Calculated properties

Within HSE, a titanium vacancy defect in rutile titanium dioxide [No. 136] (remark: sensitive to the host's soft mode; the host may rearrange around v_Ti(0); shallow levels aren't counted) is found to have a highest stable charge of 0 e.

A calcium vacancy defect in fluorite calcium fluoride was studied in PBE0, where its transition level above valence band (-1/-2) equals 2.23 eV.

Within r²SCAN+rVV10 with HSE06 band edges, lanthanum-site holmium in Bi₂La₄S₉ [No. 62] (4c site (0.05, 0.25, 0.24), most favorable growth conditions for this defect) is found to have a formation energy with Fermi level at valence band top (charge +2) of -0.14 eV and a formation energy with Fermi level at valence band top (charge 0) of 0.43 eV.

A random alloy of AgIn0.25Ga0.75Se2 [I-42d] was studied in r²SCAN+rVV10, where its mean nearest neighbour distances (In–Se) equals 2.59 Å and its mean nearest neighbour distances (Ga–Se) equals 2.42 Å.

F on O's site in Sr3P6O6N8 [P-3] (in equilibrium with the phases into which the crystal would decompose) was studied in r²SCAN with HSE06 band edges (remark: further charges may be stable), where its formation energy with Fermi level in mid gap equals 2.70 eV.

Within r²SCAN, barium calcium niobate (0001) [No. 164] (terminated by half a plane of Ca over Ba, from the bulk band edges) is found to have an ionization potential of 3.13 eV.

Within HSE, Ge on Si's site next to a vacancy of N in beta-Si3N4 [P63/m] is found to have a transition level above valence band (+3/+1) of 0.16 eV, a transition level below conduction band (+3/+1) of 5.62 eV, a transition level above valence band (+1/0) of 2.71 eV, a transition level below conduction band (+1/0) of 3.07 eV, a transition level above valence band (0/-1) of 2.97 eV and a transition level below conduction band (0/-1) of 2.81 eV.

AlFe₆Si (001) [No. 123] (terminated by 2 Fe over FeSi) was studied in r²SCAN, where its work function equals 4.74 eV.

B migration by the vacancy mechanism in Nb2RuB2 [P4/mnc] (path: the easiest) was studied in r²SCAN on a learned potential's paths, where its migration barrier equals 4.07 eV.

Li on Be's site in Be2GeSiAs4 [I-4] (site 2c at 0 0.5 0.25, in the growth that favours it most) was studied in r²SCAN with HSE06 band edges, where its formation energy with Fermi level in mid gap equals 0.72 eV.

A vacancy of Ge next to interstitial H in zinc-blende SiGe [F-43m] (an ordered alloy) was studied in HSE (remark: v_Ge–H_i(-1) can rearrange into a lower defect; v_Ge(0) can rearrange into a lower defect), where its binding energy (positive if they attract) (v_Ge(0) + H_i(-1) → v_Ge–H_i(-1)) equals 2.31 eV.

Within HSE, Al₃GaP₄ (110) [No. 215] (terminated by Al₂P₂ over GaAlP₂, from the bulk band edges) is found to have an electron affinity of 3.76 eV.

Within r²SCAN, Au₂Ba₈NiPd (010) [No. 10] (terminated by Ba₂Ni over Ba₂Au and, on the other side, terminated by Ba₂Au over Ba₂Pd) is found to have a mean surface energy of 0.48 J/m² and a mean tensile surface stress averaged over directions of 0.2 N/m.

AlF₄Ga [No. 12] was studied in r²SCAN+rVV10, where its energy of formation equals -3.12 eV per atom.

Within HSE, silicon-site molybdenum in disilicon dinitride oxide [No. 36] is found to have a transition level above valence band (+2/+1) of 0.88 eV, a transition level below conduction band (+2/+1) of 5.71 eV, a transition level above valence band (+1/0) of 2.32 eV, a transition level below conduction band (+1/0) of 4.26 eV, a transition level above valence band (0/-1) of 4.82 eV and a transition level below conduction band (0/-1) of 1.77 eV.

O₄Sr₃Zn (221) [No. 65] (terminated by O over 2 Sr and, on the other side, terminated by O over SrZn) was studied in r²SCAN, where its filled surface states above valence top equals 0.29 eV and its mean tensile surface stress averaged over directions equals -0.6 N/m.

Interstitial H in MgCd4Te5 [R3m] was studied in HSE, where its transition level above valence band (+1/-1) equals 1.08 eV and its transition level below conduction band (+1/-1) equals 0.70 eV.

Within r²SCAN, AlPSeZn (011̄8) [No. 160] (terminated by AlPSeZn over AlPSeZn, from the bulk band edges) is found to have an ionization potential of 6.08 eV.

An oxygen interstitial neighboring an oxygen interstitial in HZO [No. 7] (ordered arrangement of the alloy atoms) was studied in r²SCAN (remark: O_i–O_i(-4) may not be converged), where its metastable transition level above valence band (-3/-4) equals 1.01 eV.

AgF₆SbSe₂ (100) [No. 15] (terminated by Se over F, from the bulk band edges) was studied in HSE, where its ionization potential equals 6.48 eV.

Ca on Hf's site next to Sc on Hf's site in monoclinic HfO2 [P21/c] was studied in r²SCAN (remark: the host may rearrange around Ca_Hf–Sc_Hf(-1); the host may rearrange around Ca_Hf(0)), where its binding energy (positive if they attract) (Ca_Hf(0) + Sc_Hf(-1) → Ca_Hf–Sc_Hf(-1)) equals 0.49 eV.

Within r²SCAN, HTT lanthanum cuprate (101) (terminated by CuO over O, from the bulk band edges) is found to have an ionization potential of 4.65 eV.

CdHgMg₂Se₄ (110) [No. 121] (terminated by Mg₂Se₂ over HgCdSe₂, from the bulk band edges) was studied in HSE, where its electron affinity equals 4.29 eV.

NaO₆OsPr₂ (010) [No. 14] (terminated by O over O) was studied in r²SCAN, where its outer atoms move out from slab middle (O) equals -0.19 Å.

A silicon vacancy defect in CdMgP₄Si₂ [No. 82] (2d (0, 0.5, 0.75), growth limit minimizing the defect's ΔHf) was studied in r²SCAN with HSE06 band edges (remark: further charges may be stable), where its formation energy with Fermi level in mid gap equals 2.46 eV.

Indium-site tungsten neighboring a hydrogen interstitial in bixbyite indium(III) oxide [No. 206] was studied in HSE, where its transition level above valence band (+4/+3) equals 2.07 eV and its transition level below conduction band (+4/+3) equals 0.53 eV.

Within r²SCAN, F₈RhSr₂ (010) [No. 12] (terminated by 2 F over Sr₂RhF₄) is found to have a filled surface states above valence top of 0.30 eV and a tensile surface stress averaged over directions of 0.4 N/m.

Ca₂Ga₄GeZn₃ (001) [No. 115] (terminated by Ca over Ga) was studied in r²SCAN, where its work function equals 2.33 eV.

Se on Cl's site in AuCl [I41/amd] was studied in r²SCAN+rVV10 with HSE06 band edges, where its transition level above valence band (0/-1) equals 1.11 eV and its transition level below conduction band (0/-1) equals 1.03 eV.

α-PbO2-type magnesium fluoride (010) (terminated by 2 F over Mg) was studied in r²SCAN, where its filled surface states above valence top equals 0.35 eV, its empty surface states below conduction bottom equals 0.41 eV and its tensile surface stress averaged over directions equals 0.4 N/m.

A disordered solid solution of PtₓMo₁₋ₓSe₂ (x = 0.85) [No. 164] was studied in r²SCAN+rVV10, where its energy of formation equals -0.42 eV per atom.

The (001) surface of D022 TaPd3 [I4/mmm] (ending in half a plane of Pd over TaPd) was studied in r²SCAN, where its surface energy equals 2.14 J/m².